hydroxylated α-cristobalite SiO2(101) (single silanols, 4.9 OH/nm²), band of the bend of OH bonded to Si (the 2nd highest in wavenumber of 4 such; one mode per cell) at the reacting site after the step O-Ru(C5H5)* + HCOOH → O-Ru(O2CH)* + CpH (earlier: RuCp2 binds at O-H and loses Cp as CpH), cell area 1.6 nm²
functional: DFT (PBEsol)
remark: such values missed their lab check in r2SCAN+rVV10; the product may have lower forms
harm. freq.: 1000 cm^-1

the reaction IrO(chd)* → Ir(chd)* + O* on Ir(100), chd: 1,3-cyclohexadiene
functional: harmonic transition-state theory on r²SCAN+rVV10//rev-vdW-DF2
remark: the same calculation in rev-vdW-DF2 missed its lab check on barriers
log10 of the forward rate coefficient in s⁻¹ at 200 °C: 6.2
log10 of the forward rate coefficient in s⁻¹ at 300 °C: 7.4
log10 of the forward rate coefficient in s⁻¹ at 400 °C: 8.2
log10 of the reverse reaction rate per site in s⁻¹ at unit coverages and 300 °C: 5.1

CHCHCH* dissociation to C2H2* + CH* on Ni2Al3(10-11)-Al
functional: harmonic transition-state theory on rev-vdW-DF2
remark: this method missed its lab check on barriers; a much lower path may exist
log10 of the forward rate coefficient in s⁻¹ at 200 °C: -2.2
log10 of the forward rate coefficient in s⁻¹ at 300 °C: 0.4
log10 of the forward rate coefficient in s⁻¹ at 400 °C: 2.3
log10 of the reverse reaction rate per site in s⁻¹ at unit coverages and 300 °C: -6.3

AlHCl2* → AlHCl* + Cl* on D0₂₃-ZrAl3(110), Al-terminated
functional: harmonic transition-state theory on optB88-vdW//rev-vdW-DF2
remark: the same calculation in rev-vdW-DF2 missed its lab check on barriers
log10 of the forward rate coefficient in s⁻¹ at 200 °C: 9.8
log10 of the forward rate coefficient in s⁻¹ at 300 °C: 10.4
log10 of the forward rate coefficient in s⁻¹ at 400 °C: 10.7
log10 of the reverse reaction rate per site in s⁻¹ at unit coverages and 300 °C: 11.2
log10 of the reaction probability per incident gas molecule at 300 °C: 0.0

Pd2Al3 (space group P-3m1, no. 164), decohesion between adjacent (10-10) planes, D5_13 structure, cut at an interplanar spacing of 1.22 Å, one fracture surface Al-terminated, the other terminated by both Pd and Al
functional: DFT (r2SCAN)
areal density of broken bonds: 46.0 per nm²
longitudinal modulus along the plane normal: 238 GPa

monoclinic HfO2 (space group P21/c), Sc on Hf's site next to W on Hf's site, charge 0, spin 1/2, about C1 symmetry, nucleus: O with 1 W at 1.92 Å and 2 Hf at 2.15 to 2.18 Å, 1.92 Å from the atom with the most spin
functional: PBEsol on HSE06 geometries
¹⁷O hyperfine coupling (A_xx + A_yy + A_zz)/3: 3.35 MHz
A_dip(¹⁷O) (A∥ = A_iso + 2A_dip): -5.34 MHz
Voronoi spin population of the atom: 0.036 electrons

HF-modified H-Si(110) (originally one H on each top Si, 0.8 HF/nm² added), recoil ejection of SiHF from the surface, T = 0 K, supercell area 1.25 nm², outward normal recoil of the whole SiHF species, with its Si atom 1.45 Å deeper than the topmost atom and 2 Si–Si bonds to the surface
functional: DFT (r2SCAN)
remark: on a coarse k-mesh that may miss the band edges
calculated band-gap energy of the slab before the impulse is applied: 2.13 eV

AlN, pair made of a boron substitutional on aluminum and an interstitial hydrogen atom, total magnetic moment 0 μB for q = +1 and 1 μB for q = 0
functional: hybrid DFT (HSE06)
remark: one charge is never the lowest (negative U); such values missed their lab check
PL FWHM (0 K, hole capture, initial charge 0): 0.80 eV

the reaction Zn(C2H5)* + H* → Zn* + C2H6* on Pt(111)
functional: r²SCAN+rVV10//rev-vdW-DF2
remark: this method puts whole depositions too far uphill
energy of reaction with all species adsorbed separately: -0.04 eV

the aqueous cleavage of the Si-C bond of Si(OH)F2-CH3 (a cluster model of a low-k organosilicate) by F⁻ with NH4⁺, 3 further explicit waters, etchant at 1 mol/L, its parts already together, an alternative to the lowest path found, associative path
functional: r²SCAN-D4/SMD//B3LYP-D4
remark: this method missed its lab check
Gibbs energy of activation at 25 °C taken as the largest increase from the reactants or any preceding minimum: 138.1 kJ mol⁻¹

substitutional N on an O site near the amorphous Al2O3/amorphous InGaZn4O7 interface, layer: amorphous Al2O3, distance from interface 1: 0.8 Å, bonded atoms: 2 Al + 1 Zn
functional: hybrid DFT (HSE06)
remark: one site in one model; the glass itself may hold the carrier; this method missed its lab check; includes rebonding
mass-weighted distortion ΔQ (+1/0): 5.0 amu^½ Å

thermal ALD Ni from Ni(Me-amd)2 with successive O3 and H2 exposures on Ni(111), doses: 10 Pa for 2 s then 100 Pa for 10 s then 100 Pa for 10 s, with 5 s purges, Me-amd: N,N'-dimethylacetamidinate
functional: a mean-field microkinetic model on rev-vdW-DF2 (worse than guessing on published processes)
remark: this model missed its lab check; may miss an oxide, with no Hubbard U; the model has no sink for the precursor's carbon, so any that stays limits growth; the precursor may go on decomposing, so the real window may end far lower; the film may be impure
onset temperature of the ALD window in a scan from 50 to 400 °C: 150 °C

reaction Mo(CH2CHCH2)Cp(CO)2* → Mo(CH2CCH2)Cp(CO)2* + H* on Mo(321) precovered with 10.8 H per nm², surface cell area 1.67 nm²
functional: harmonic transition-state theory on r²SCAN+rVV10//rev-vdW-DF2
remark: the same calculation in rev-vdW-DF2 missed its lab check on clean surfaces' barriers; the barrier may be too low, as DFT didn't follow the whole path; may be too fast, as any rise to the separated fragments isn't counted
log10 of the reactive sticking coefficient at 300 °C, neglecting site blocking by the layer: 0.0

amorphous indium-zinc oxide (1:2 In:Zn), O atom (bonded to 2 In and 2 Zn at 1.98 to 2.21 Å), pristine structure from quench run 6
functional: LAK on r²SCAN geometries
remark: such values missed their lab check; a learned potential made the glass; the sign means little, as η is near 1
¹⁷O quadrupole coupling C_Q (eQV_zz/h): -2.58 MHz

amorphous indium gallium zinc oxide with an atomic ratio of In:Ga:Zn = 10:1:1, O atom (bonded to 3 In at 2.04 to 2.12 Å), pristine structure from quench run 5
functional: LAK on r²SCAN geometries
remark: such values missed their lab check; a learned potential made the glass; the sign means little, as η is near 1
¹⁷O quadrupole coupling C_Q (eQV_zz/h): 2.98 MHz

gas-phase protolysis Rh(C2H4)2(acac) + N2H4 → Rh(NH2NH)(C2H4)2 + Hacac, Hacac: acetylacetone (enol), acac: acetylacetonate
functional: ωB97X-D3(BJ)
newly formed Rh–N bond distance in product 1: 2.00 Å
Mayer bond order of the new Rh-N bond in the first product: 1.22
first product's Hirshfeld charge on rhodium: 0.26 e
length of the newly formed H–O bond in the second product: 1.01 Å
Mayer bond order of the second product's new hydrogen–oxygen bond: 0.86

intermediate in the aqueous cleavage of the Si-O bond of Si(CH2Cl)(CH3)2-OSiH3 (a cluster model of a silylated oxide or low-k film) by OH⁻, 3 further explicit waters, etchant at 1 mol/L, associative path; at this point: adduct
functional: ωB97M-V/SMD//B3LYP-D4
Si–O(leaving group) Wiberg bond index: 0.37
IAO partial charge of the central Si: 1.51 e
leaving O atom charge (IAO): -1.02 e

non-crystalline Al2O3 carrying 7.2 OH per nm² of surface, C atom (bonded to H and 2 C; one of 4 alike) of intact adsorbed benzotriazole, 0.90 nm⁻² coverage
functional: HSE06 ΔSCF on r²SCAN+rVV10 geometries
remark: not checked against measurements; one small patch, and a learned potential made the glass; the surface is metastable, as it has a lower form
core-level C 1s binding-energy shift (relative to C bonded to H and 2 C in gaseous benzotriazole, a mean over 4 such atoms): 0.01 eV

hydroxylated cubic bixbyite In2O3(111) (3.4 bridging OH/nm²), surface O atom (bonded to H and In, and to In of the adsorbate; 0.7 Å above the adsorbate-free surface's top heavy atom) beside the adsorbed product of the step O-H* + InMe3 → O-InMe2* + CH4, 0.56 nm⁻² coverage
functional: HSE06 ΔSCF on r²SCAN+rVV10 geometries
remark: its lab check passed, but had no case like this; the product may have lower forms
O 1s binding energy (referenced to the vacuum level of the adsorbate-free surface, calibrated to one measured line): 535.65 eV
XPS chemical shift of O 1s from the substrate component: 1.82 eV

amorphous-phase Ta2O5, reaction Ta-O + CH3OH → Ta-OCH3 + H-O of one molecule with one Ta-O bond, once the molecule has reacted with one 1.9 Å bond between the attacked Ta (bonded to 6 O) and the leaving O (bonded to 2 Ta, bond angle 130°), selected for its low transition state
functional: r²SCAN+rVV10
remark: a learned potential made the glass; other bonds change too; the attacked bond doesn't fully break
internuclear distance r between the attacked tantalum and the leaving oxygen: 2.12 Å
distance between the attacked Ta and the O of the molecule: 2.12 Å
distance between the attacking molecule's oxygen and the transferring hydrogen: 3.34 Å
distance between the leaving O and the transferred H: 0.98 Å

amorphous indium gallium zinc oxide with an atomic ratio of In:Ga:Zn = 3:2:1, O atom (bonded to 3 In and 1 Ga; 2.41 Å from the defect) at an O vacancy (charge 0; the missing O was bonded to 3 In and 1 Ga; nearest metals Ga at 1.6 Å, In at 2.0 Å, In at 2.6 Å, In at 2.6 Å and In at 3.6 Å)
functional: LAK on r²SCAN geometries
remark: such values missed their lab check; a learned potential made the glass
¹⁷O quadrupole coupling C_Q (eQV_zz/h): -3.37 MHz

V2N (space group P-31m, no. 162), interstitial oxygen atom, alternative low-energy site, O kicks out a host N atom and occupies its site, coordinated by 6 V and 1 N, 0.17 Å from the nearest ideal N position, with host N displaced off-lattice
functional: r²SCAN+rVV10 on rescaled r²SCAN geometries
remark: not checked against measurements
energy relative to the most stable r2SCAN site (O with 6 V and 2 N neighbors) excluding zero-point energy: 0.14 eV

the gas-phase dissociative ionization e⁻ + Hf(OMe)4(py) → Hf(OMe)3(py)⁺ + OCH3 + 2 e⁻, py: pyridine
functional: B2GP-PLYP-D3(BJ)//ωB97X-D3(BJ)
remark: not checked against measurements
thermochemical threshold at 0 K: 8.85 eV

β-Si3N4(0001) with 6.0 NH2 and 6.0 NH per nm², N atom (in C6H18N3Si; bonded to 2 C and Si; one of 3 alike) of the adsorbed product of the step N-H* + SiH(NMe2)3 → N-Si(NMe2)3* + H2, coverage 0.67 per nm²
functional: r²SCAN ΔSCF on r²SCAN+rVV10 geometries
remark: its lab check passed, but had no case like this; the product may have lower forms
N 1s binding energy (referenced to the vacuum level of the adsorbate-free surface, calibrated to one measured line): 402.55 eV
XPS chemical shift of N 1s from the substrate component: 2.13 eV
N 1s initial-state shift vs. the substrate line: 1.32 eV
N 1s core-level shift from the substrate line (final-state part only): 0.81 eV

the reaction Ni(CO)4* → Ni(CO)3* + CO* on Al/Ni-terminated NiAl(110) precovered with 22.4 Ni per nm², 0.94 nm² cell
functional: optB88-vdW//rev-vdW-DF2
remark: the same calculation in rev-vdW-DF2 missed its lab check on clean surfaces' barriers; the clean surface was searched harder than the layer; the clean surface's value is doubtful
change in apparent activation energy relative to the clean surface, both measured from the gas phase: -0.61 eV

interstitial O in amorphous In-Zn oxide (In:Zn = 1:1), mean over sites
functional: r²SCAN + transition-state theory
remark: a learned potential made the glass; not checked against measurements; it may sooner change its charge at most sites; a lower hop is often missed
log10 of the lowest-barrier hop rate per second, charge 0, O-O bond passing to another pair of O, at 100 °C: -1.9
log10 of the lowest-barrier hop rate per second, charge 0, O-O bond passing to another pair of O, at 250 °C: 2.4
log10 of the lowest-barrier hop rate per second, charge 0, O-O bond passing to another pair of O, at 400 °C: 4.8

Ge(111), with one H on each top Ge atom, etch step (*Ge)3GeBr + HBr(g) → (*Ge)2GeBr2 + *GeH (HBr breaking the Ge-Ge back bond), 1.25 nm² cell
functional: rev-vdW-DF2//r²SCAN+rVV10
remark: r2SCAN+rVV10 missed its lab check on barriers
activation energy from the adsorbed state: 1.78 eV
relative TS energy (separated reactants = 0): 1.54 eV
E_a,rev: 1.10 eV

H interstitial near the interface between HfO2/SiO2 and Si0.5Ge0.5(001) strained to Si, 1.3 Å into the amorphous SiO2 from interface 1, the upper (001) face of Si0.5Ge0.5, bound to 1 silicon atoms in charge +1 and 1 in charge -1
functional: HISS
remark: one site in one model; shallow levels aren't counted; its rebonding leaves an atom further out short of a bond
charge state with minimum formation energy at the Si0.5Ge0.5 VBM: 1 e
thermodynamically stable charge state at E_F = E_CBM in Si0.5Ge0.5: -1 e

zinc blende CdS, interstitial palladium atom
functional: DD-RSH-CAM
closest palladium–sulfur distance, charge state +2: 2.33 Å
closest palladium–sulfur distance, charge state +1: 2.41 Å
closest palladium–sulfur distance, charge state 0: 2.48 Å

PdSi (space group Pnma, no. 62), isolated [010] nanowire with a diameter of 0.57 nm, made, 6 atoms per unit cell, composition Pd3Si3, T = 300 K, transport along the wire axis
functional: RPBE on rescaled r²SCAN geometries
remark: not checked against measurements; gapped, so only thermal carriers conduct and the value is very unsure
ballistic conductance G_b: 0.727 G₀
ballistic conductance normalised to cross-sectional area: 0.214 ×10¹⁵ S/m²
ratio of ballistic conductance per cross-sectional area to that of the bulk: 0.440
relative conductivity σ/σ_bulk (constant-τ approximation, same τ for both): 0.193

4H-SiC (space group P63mc, no. 186), pair made of a chlorine substitutional on carbon and a titanium substitutional on silicon, 4H polytype, charge +1, spin 1, on the quasi-cubic site of C and the quasi-cubic site of Si, about Cs symmetry, nucleus: C with 4 Si at 1.87 to 1.89 Å, 5.98 Å from the atom with the most spin
functional: PBEsol on HSE06 geometries
remark: the ground state is unsure
isotropic ¹³C hyperfine coupling constant: 14.1 MHz
b(¹³C) (where A∥ = a + 2b): 0.60 MHz
Voronoi spin population of the atom: 0.025 electrons

a free-standing (110) film of 8 cation layers cut from monoclinic (P21/c) Hf0.5Zr0.5O2, Hf and Zr in alternate planes, with 3 NH3 taken up on each face per 38 Å² cell
functional: one-shot HSE06 on r²SCAN+rVV10 orbitals and geometries
remark: not checked against measurements; some molecules are loosely bound and turn easily; sensitive to the arrangement of H
ionization potential change ΔI compared with the bare slab (bulk valence band top to vacuum level, both faces averaged): -0.61 eV